DFT results

gallium arsenide (No. 216), fully relaxed (111)[-1-12] shear deformation
functional: r²SCAN
shortest Ga-As distance (among the unstrained crystal's neighbours, at the highest stress): 2.4 Å
longest Ga-As distance (among the unstrained crystal's neighbours, at the highest stress): 2.60 Å